Computed values

Formula, Space group, Case, Functional, Remark, Result
PtInF6, C2/m, "germanium on the indium site (Ge_{In}), sublattice concentration 1/4", r2SCAN+D3(BJ), -, density of states within about 0.4 eV of the Fermi level 0.357 states/eV per atom
PdCuZnAl, F-43m, "(110) facet, t_film = 8.4 Å", r2SCAN+SOC, -, density of states within about 0.2 eV of the Fermi level 0.328 states/eV per atom
Mn3Co2, C2/c, -, PET-OMat-S (machine-learned potential), -, lowest optical phonon at the zone centre (negative if imaginary) 137.5 cm⁻¹
arsenic trioxide, -, "silicon on the arsenic site (Si_{As}) (site 2 of 2) in a sheet, sublattice concentration 1/8", PBEsol, doubtful, ionization energy 4.81 eV
GaTaO4, Pna21, "(100) surface, 8.4 Å film", PBEsol, -, ionization energy 7.16 eV
ordered BaGa0.5Al0.5, R3m, "neutral gallium vacancy (V_{Ga}), supercell size: 28 atoms, reference: pure elements", BEEF-vdW, doubtful: it includes the strain energy of another functional's geometry, defect formation energy 2.09 eV
ordered NbSnTe1.5S1.5Se, Cm, -, PET-OMat-S (machine-learned potential), doubtful: it includes the strain energy of another functional's geometry, energy of formation -0.45 eV/atom
Pd6SiSb2, P-62m, "(10-10) facet, t_film = 18.1 Å", r2SCAN, -, density of states within about 0.2 eV of the Fermi level 0.312 states/eV per atom
MgZn2-type HfMn2, -, -, r2SCAN, -, spin polarisation near the Fermi level 27.44 %; largest spin moment on one atom 2.440 μB
ordered Sn0.5Ge0.5SSe, P2_1/m, "2D sheet, 3-layer slab", HISS, doubtful, electron affinity 5.68 eV
ordered Ga0.75Al0.25P0.25As0.75, P3m1, "(11-20) facet, t_film = 9.9 Å", r2SCAN, -, electron affinity 3.83 eV
TiTaNbC3, P3m1, "neutral tantalum vacancy (V_{Ta}) (site 1 of 2), supercell size: 48 atoms, reference: pure elements", HSE06, doubtful: it includes the strain energy of another functional's geometry, defect formation energy 6.18 eV